Simulation summary

Compound  Symmetry  System  Functional  Remark  Result
indium(III) phosphide  -  defect pair of indium-site cadmium and phosphorus-site carbon, charge -1, C3v symmetry, atom: the defect's C, with 3 In and 1 Cd as neighbours  DFT-r2SCAN  a nearby empty level may soften the modes too much; may depend on the cell's size and k-points  Einstein wavenumber ν̃_E in the stiffest direction with the remaining atoms held fixed 519 cm⁻¹; Einstein wavenumber along the intermediate principal axis (all other atoms fixed) 518 cm⁻¹; single-atom vibrational frequency in the softest direction with all other atoms frozen 316 cm⁻¹
clean (110) surface of tungsten  -  C atom (bonded to 2 C and F, and to W of the surface; one of 2 alike) of intact adsorbed hexafluorobutadiene, adsorption density 0.88 nm⁻²  r2SCAN ΔSCF on r2SCAN+rVV10 geometries  not checked against measurements; at best metastable, as a reacted form is lower  core-level C 1s binding-energy shift (relative to C bonded to 2 C and F in gaseous C4F6, after adding the adsorbate-free surface's work function) -3.36 eV; initial-state part of the C 1s shift (relative to C bonded to 2 C and F in gaseous C4F6, after adding the adsorbate-free surface's work function) 0.11 eV; final-state (screening) part of the C 1s shift (relative to C bonded to 2 C and F in gaseous C4F6, after adding the adsorbate-free surface's work function) -3.47 eV
reaction Ir(C2H4)2(acac)* → Ir(C2H4)(acac)* + C2H4* on Ir(211) precovered with 7.7 O per nm²  -  1.82 nm² cell, acac: acetylacetonate  rev-vdW-DF2  this method missed its lab check on clean surfaces' barriers; DFT didn't follow the whole path; the clean surface's value is doubtful; it binds differently on the clean surface  transition-state energy relative to that on the clean surface, both referenced to the gas phase 1.69 eV
β-Si3N4  P63/m  vacancy of N next to interstitial H, on the N site with 3 Si neighbours at a mean 1.73 Å, net spin 0 μB at charge +2 and 1 μB at charge +1  DD-r2SCAN  one charge is never the lowest (negative U); such values missed their lab check  0 K emission peak width (FWHM) for capture of a CBM electron by the +2 charge state 0.44 eV; PL band width W(0 K) for hole capture by the +1 state 0.62 eV
the reaction NiCl2* → NiCl* + Cl* on Si-terminated NiSi2(111) precovered with 7.8 H per nm²  -  1.15 nm² cell  rev-vdW-DF2  this method missed its lab check on clean surfaces' barriers; the layer rearranges into a higher form than its reference, and a lower one may exist; it may split as it lands  E_TS − E_IS, with the adsorbed reactant as initial state 0.42 eV
CaTiO3-based perovskite alloy with 1 Ba on the Ca sublattice and 1 Hf on the Ti sublattice per 8 formula units  -  space group P1, single quasi-random configuration, relaxed stress-free cell  r2SCAN+rVV10  not checked against measurements  effective coordination number of Ba 11.6; largest deviation of Ba from its ideal lattice site 0.07 Å; average Ti–ligand bond length 1.937 Å; minimum first-shell bond length R_min of Ti 1.812 Å; effective coordination number of Ti 5.4; largest deviation of Ti from its ideal lattice site 0.21 Å
an extra Ag atom in silicon-rich hydrogenated amorphous silicon nitride (SiN:H) with 13% H  -  charge 0, mean over cells' lowest sites  DFT-r2SCAN  not checked against measurements; the glass is a bond-switching model; the guest binds to a flaw of the glass in some cells  solution energy relative to bulk Ag 1.93 eV; dissolution energy with respect to a free Ag atom -0.94 eV
a free-standing (101) film of 6 cation layers cut from tetragonal (P42/nmc) Hf0.5Zr0.5O2  -  indexed on a 3.6 × 3.6 × 5.2 Å cell, Hf and Zr in alternate planes, bare, doped with 1 Ce for Hf per 45 Å² cell, dopants in the outermost cation layer  r2SCAN+rVV10  not checked against measurements  mean change on doping in the bond vectors of cation layer 1, counted from the face near the dopants 0.19 Å; mean change on doping in the bond vectors of cation layer 2, counted from the face near the dopants 0.04 Å; mean change on doping in the bond vectors of cation layer 3, counted from the face near the dopants 0.01 Å; mean change on doping in the bond vectors of cation layer 4, counted from the face near the dopants 0.00 Å; mean change on doping in the bond vectors of cation layer 5, counted from the face near the dopants 0.00 Å; mean change on doping in the bond vectors of cation layer 6, counted from the face near the dopants 0.01 Å
(111) face of bare silver  -  ordered monolayer of the phosphonic acid C2H7O3P (R-PO(OH)2 → RPO3H* + ½ H2, R = ethyl)  BEEF-vdW on rev-vdW-DF2 geometries  not checked against measurements; a small difference, which magnifies errors  ΔE per added molecule (3.47 → 3.97 molecules/nm², ΔE < 0 favorable) -1.3 eV; ΔE per added molecule (3.97 → 4.63 molecules/nm², ΔE < 0 favorable) 0.4 eV
reaction Sc(N(CH3)2)3* → Sc(CH3NCH2)(N(CH3)2)2* + H* on Al/Sc-terminated Al3Sc(111) precovered with 3.4 CH3CH(CH2)CH3 per nm²  -  surface cell area 2.03 nm²  harmonic transition-state theory on optB88-vdW//rev-vdW-DF2  the same calculation in rev-vdW-DF2 missed its lab check on clean surfaces' barriers; may be too fast, as any rise to the separated fragments isn't counted  log10 k_f(200 °C) in s⁻¹ -5.5; log10 k_f(300 °C) in s⁻¹ -2.9; log10 k_f(400 °C) in s⁻¹ -1.0; log10 of the reactive uptake coefficient at 300 °C, excluding site blocking by the layer -11.4
fluorinated monoclinic HfO2(001) surface with 7.6 bridging F atoms per nm²  -  surface Hf atom (bonded to 5 O and 2 F, and to F of the adsorbate; 1.3 Å below the adsorbate-free surface's top heavy atom) beside reacted NF3 (split into NO (with O from the slab, with no bond to the surface) and 3 × F (on Hf)), adsorption density 0.95 nm⁻²  PBEsol ΔSCF on r2SCAN+rVV10 geometries  its lab check passed, but had no case like this; one of several forms of this termination; the surface is metastable, as it has a lower form; other products may be lower; less sure for a transition metal in a compound  Hf 4f7/2 BE shift from the substrate signal 0.46 eV
orthorhombic Hf0.5Zr0.5O2 between W(001) electrodes with 6.0 more O per nm²  -  added C atom (bonded to 4 W at 1.92 to 2.17 Å; in the electrode's outer plane that the polarization points towards) at C on O's site (in the electrode's outer plane that the polarization points towards) in a stack  LAK ΔSCF on r2SCAN geometries  atoms' shifts narrowly missed their lab check; one small model of the interface; the stack has a lower, rebuilt form; atoms move off their sites; the oxide's binding energies are probably too high  Fermi-level-referenced C 1s binding energy (calibrated with one measured line) 282.73 eV
4H-SiC  P63mc  B on Si's site next to Mg on Si's site, 4H polytype, charge +1, spin 1, on the quasi-cubic site of Si and the quasi-cubic site of Si, about C1 symmetry, nucleus: C with 4 Si at 1.88 to 1.90 Å, 2.93 Å from the atom with the most spin  PBEsol on HSE06 geometries  -  carbon-13 contact hyperfine coupling 4.74 MHz; ¹³C anisotropic hyperfine parameter b (A∥ = a + 2b) 2.99 MHz; spin-up minus spin-down electron count in the atom's Voronoi cell 0.058 electrons
single Si vacancy in the near-interface region of SiO2 on (111)-oriented Si  -  interface 1, 4.9 Å deep in Si, site with Si coordination number 4, μ_e at the VBM of Si, Si as the atomic reservoir  DFT-r2SCAN  one site in one model; the defect moves or rebonds away from this site; not checked against measurements  defect formation energy in charge state -2 5.18 eV
silicon  -  defect pair of copper at an interstitial site and substitutional tin, charge 0, spin 1/2, about C2v symmetry, nucleus: Si with 4 Si at 2.36 to 2.38 Å and 1 Cu at 2.77 Å, 2.77 Å from the atom with the most spin  DFT-HSE06  probably depends on the cell's size; the isotropic part lacks core polarization  ²⁹Si HFC A_xx (principal value of smallest magnitude) -27.5 MHz; middle principal silicon-29 HFC value by magnitude -28.0 MHz; ²⁹Si principal hyperfine coupling constant of largest magnitude -28.8 MHz
O vacancy with added S near the amorphous HfO2/amorphous In3GaZn2O8 interface  -  within non-crystalline HfO2, 0.1 Å from interface no. 1  TASK  one site in one model; the glass itself may hold the carrier; the defect moves or rebonds away from this site; includes a wider rearrangement of the stack; its depth differs with its charge; the same calculation in HSE06 missed its lab check  Fermi level above the amorphous In3GaZn2O8 VBM at which charge states +6 and +4 have equal formation energy 0.50 eV; Fermi level above the amorphous In3GaZn2O8 VBM at which charge states +4 and 0 have equal formation energy 0.67 eV
MgO  Fm-3m  Au on Mg's site, net spin 0 μB at charge +3 and 1 μB at charge +2  DD-r2SCAN  -  mass-weighted displacement ΔQ between charge states +3 and +2 1.59 amu^½ Å; max. atomic displacement, +3/+2 0.23 Å
copper  #225  randomly distributed substitutional Ti on Cu sites, concentration of 2.9 per 100 host sites  LDA on PBEsol geometries  -  density of states at the Fermi level 0.37 states/(eV atom)
Ti(0001) with 3.4×10¹⁴ cm⁻² I adsorbed on the terrace  -  etch step *TiI2 + *I → TiI3(g) (the Ti is an adatom, and takes I from the terrace), 1.19 nm² surface cell  RPBE//r2SCAN+rVV10  not checked against measurements; its electronic state is in doubt; r2SCAN+rVV10's magnetism here may be an artefact; the open-shell product is less sure  ΔE to the separated products 3.63 eV; desorption energy of the gaseous product from its lowest adsorbed form found 3.63 eV
α-aluminum oxide  #167  defect pair of oxygen-site nitrogen and aluminum-site calcium, charge +1, spin 1/2, about C1 symmetry, nucleus: O with 3 Al at 1.85 to 2.13 Å, 2.18 Å from the atom with the most spin  DFT-HSE06  this charge is never the stable one  PAW-sphere p spin population of the atom 0.217 electrons
initial complex formed between Ru(OH)Cl3 and H2O in the gas phase before protolytic cleavage to Ru(OH)2Cl2 and HCl  -  total electron spin 0  ωB97X-D3(BJ)  -  H-Cl bond distance (bond that forms during the reaction) 2.67 Å; Mayer bond order of the H–Cl bond formed in the reaction 0.03
reaction Al(C2H5)(dmap)* → Al(dmap)* + C2H5* on Al-terminated Ni2Al3(10-11)  -  dmap: 1-dimethylamino-2-propoxide  optB88-vdW//rev-vdW-DF2  the same calculation in rev-vdW-DF2 missed its lab check  E_TS − E_IS, with the adsorbed reactant as initial state 0.83 eV
surface step ZrBr4* + AlI3* → AlBrI3* + ZrBr3* at the Al-terminated (110) facet of D0_23-type ZrAl3  -  -  harmonic transition-state theory on optB88-vdW//rev-vdW-DF2  the same calculation in rev-vdW-DF2 missed its lab check on barriers; further bonds break past the saddle  log10 of the forward rate constant in s⁻¹ at 200 °C, per site at unit coverages -1.6; log10 of the forward rate constant in s⁻¹ at 300 °C, per site at unit coverages 1.1; log10 of the forward rate constant in s⁻¹ at 400 °C, per site at unit coverages 2.9; log10 of the backward rate constant in site⁻¹ s⁻¹ at 300 °C and unit coverages 12.8
bixbyite indium(III) oxide  -  defect pair of oxygen-site nitrogen and indium-site aluminum, charge 0, C1 symmetry, atom: the defect's N, with 1 Al, 3 In and 2 O as neighbours  DFT-r2SCAN  -  on-site IFC along the stiffest principal axis (rest of the lattice fixed) 17.2 eV/Å²; middle eigenvalue of the on-site force-constant matrix with all other atoms held fixed 10.0 eV/Å²; self-force constant along the softest principal axis with the rest of the lattice frozen 7.50 eV/Å²